{"compound": "AlICl6", "space_group": "P21", "system": "substitutional tellurium on the chlorine site (Te_Cl) (site 6 of 6), site fraction 1/24", "method": "PBEsol+SOC", "cell spin magnetic moment [μB]": 0.950, "largest on-site spin moment [μB]": 0.401, "maximum absolute local orbital moment [μB]": 0.038}
{"compound": "Cs3H2F", "space_group": "Immm", "method": "HSE", "average volume per atom [Å3/atom]": 30.8}
{"compound": "(001) La3Bi2Te surface", "space_group": "Immm", "system": "slab thickness = 13.8 Å", "method": "r²SCAN", "calculated band gap E_g [eV]": 0.00}
{"compound": "(101) Ta3WMo2 surface", "space_group": "P4/mmm", "system": "slab thickness = 6.1 Å", "method": "GGA-PBEsol", "average DOS within approximately ±0.2 eV of the Fermi level [states/eV per atom]": 0.862}
{"compound": "Ca2Mn3O8", "space_group": "C2/m", "method": "r2SCAN+rVV10", "remark": "not the ground state; doubtful: it includes the strain energy of another functional's geometry", "formation energy per atom [eV atom⁻¹]": -2.59}
{"compound": "(001) AuSnSb surface", "space_group": "P213", "system": "slab thickness = 13.3 Å", "method": "r²SCAN", "surface energy σ [J m-2]": 0.42}
{"compound": "zircon-type ScAsO4", "space_group": "I41/amd", "method": "TASK", "remark": "doubtful", "electron band mass [m₀]": 0.68}
{"compound": "(100) Sr2CoPtO6 surface", "space_group": "I4/m", "system": "slab thickness = 5.2 Å", "method": "r²SCAN", "remark": "doubtful", "work function [eV]": 5.50}
{"compound": "titanium disulphide", "space_group": "P63mc", "system": "nanosheet, thickness of 3 layers", "method": "optPBE-vdW", "remark": "doubtful: the smearing may have much effect on the result", "E_vac − E_CBM [eV]": 5.96}
{"compound": "aluminum orthoniobate", "space_group": "P2/c", "system": "neutral missing oxygen atom (V_O) (next to 2 Al and 1 Nb), 48-atom supercell, referenced to the pure elements", "method": "r²SCAN", "energy of formation [eV]": 6.24}
{"compound": "Ba2MgH6", "space_group": "P-3m1", "method": "r²SCAN", "formation energy per atom [eV atom⁻¹]": -0.57}
{"compound": "(110) Fe5Pt2PdNi2 surface", "space_group": "Pmmm", "system": "slab thickness = 6.4 Å", "method": "HSE", "remark": "doubtful: it includes the strain energy of another functional's geometry", "surface energy σ [J m-2]": 1.79}